First-principles data

[r2SCAN meta-GGA] In5GaAs5Sb (Cm, no. 8): a = 16.05 Å, lattice constant b = 4.315 Å, lattice constant c = 10.27 Å
[mBEEF] magnesium silicide (100) surface (P4/nmm, no. 129), 10.3 Å film (remark: doubtful: it includes the strain energy of another functional's geometry): specific surface energy = 0.8 J/m²
[r²SCAN+SOC] Zr4NbNi5Sn5 (R3m, no. 160), point defect Cd_Sn (site 5 of 5), 1 in 15: electronic DOS in a window of about ±0.4 eV centered on the Fermi energy = 0.243 states/eV per atom
[r²SCAN+D3(BJ)] ordered W0.5Mo0.5S1.5Se0.5 (C2/m, no. 12), freestanding sheet, 3 layers (remark: doubtful): ionization energy = 5.1 eV
[r²SCAN+rVV10] Cd2Zn3S4Se (Imm2), (100) surface, 5.9 Å film: CBM depth below vacuum = 3.8 eV
[BEEF-vdW] Hf2TaSSe5, neutral Hf vacancy (next to 2 S and 4 Se) in a sheet, 27-atom cell, from the pure elements (remark: doubtful: it includes the strain energy of another functional's geometry): defect formation energy = 4.8 eV
[BEEF-vdW] AgSn4Se5 (I4/m) (remark: doubtful: it includes the strain energy of another functional's geometry): ΔEf = -0.4 eV/atom
[DFT-LDA] C15 NbCo2 (Fd-3m), Li substituting for Nb, 1 in 8 (remark: doubtful: it includes the strain energy of another functional's geometry): ΔE_sub = 0.8 eV
[DFT (PBEsol)] CeCuOTe (100) surface (P4/nmm, no. 129), 6.0 Å film: specific surface energy = 0.7 J/m²
[OFR2] copper gallium telluride (Fdd2, no. 43): calculated E_gap = 0.5 eV [experiment: CuGaTe2 (chalcopyrite, I-42d): band gap 1.23 eV]
[HSE06 hybrid DFT] Hg3ZnS4 (Cm), (010) surface, 4.0 Å film: calculated E_gap = 2.4 eV
[DFT (PBEsol)] BaSrMgIn (F-43m): lowest ω_opt(Γ) (< 0 if imaginary) = 71.78 1/cm
[r²SCAN+D3(BJ)] PdNb2Se6 (C2/m, no. 12), point defect As_Se (site 2 of 3), 1 in 30: a = 12.52 Å, lattice constant b = 3.376 Å, lattice constant c = 10.43 Å, average distance from the dopant site to its 3 nearest neighbors = 2.551 Å, lattice volume change on a per-atom basis = -0.244 %
[r2SCAN meta-GGA] HoAgTe2 (P-421m, no. 113): electronic DOS in a window of about ±0.2 eV centered on the Fermi energy = 0.710 states/eV per atom, degree of spin polarisation around EF = -72.06 %, maximum atom-resolved spin moment = 3.781 μB
[DFT (PBEsol)] MgFe4Rh5 (P4/mmm), (110) surface, 4.2 Å film: specific surface energy = 2.1 J/m²
[HISS] InSn5O3F3Br3 (P1, no. 1), far pair (remark: doubtful: it includes the strain energy of another functional's geometry): binding energy Eb of the defect pair (negative for attraction) = -0.780 eV